monoclinic HfO2 in P21/c, Y on Hf's site, charge 0, spin 1/2, about C1 symmetry, nucleus: O with 2 Hf at 1.99 to 2.10 Å and 1 Y at 2.16 Å, 2.9 Å from the atom with the most spin; r2SCAN on HSE06 geometries (remark: a lower, rearranged state exists; in a test radical the isotropic part was over 25% off the all-electron value); ¹⁷O hyperfine coupling (Axx + Ayy + Azz)/3: -7.50 MHz; oxygen-17 anisotropic hyperfine constant b, defined by A∥ = a + 2b: -7.02 MHz
wurtzite ZnO in P63mc, Mn substituting for Zn, charge +2, spin 3/2, about Cs symmetry, nucleus: O with 1 Mn at 1.82 Å and 3 Zn at 2.04 to 2.12 Å, 1.82 Å from the atom with the most spin, mean of 2 alike; PBEsol on HSE06 geometries; ¹⁷O hyperfine coupling (Axx + Ayy + Azz)/3: -12.0 MHz; oxygen-17 anisotropic hyperfine constant b, defined by A∥ = a + 2b: -3.94 MHz; e²qQ/h for ¹⁷O: -1.59 MHz; site spin magnetisation (Voronoi-cell integration): 0.094 electrons
low quartz (SiO2), Cr substituting for Si, charge 0, spin 1, about C2 symmetry, nucleus: O with 2 Si at 1.61 Å, 4.04 Å from the atom with the most spin, mean of 2 alike; r2SCAN on HSE06 geometries (remark: in a test radical the isotropic part was over 25% off the all-electron value); ¹⁷O hyperfine coupling (Axx + Ayy + Azz)/3: -0.80 MHz; oxygen-17 anisotropic hyperfine constant b, defined by A∥ = a + 2b: -0.23 MHz
theta-Al2O3, H in an interstitial position, charge 0, spin 1/2, about Cs symmetry, nucleus: O with 1 H at 1.52 Å and 3 Al at 1.78 to 1.92 Å, 1.52 Å from the atom with the most spin; DD-PBE0 on HSE06 geometries (remark: this charge is never the stable one); ¹⁷O hyperfine coupling (Axx + Ayy + Azz)/3: -143 MHz; oxygen-17 anisotropic hyperfine constant b, defined by A∥ = a + 2b: -31.8 MHz; e²qQ/h for ¹⁷O: -0.57 MHz; site spin magnetisation (Voronoi-cell integration): 0.191 electrons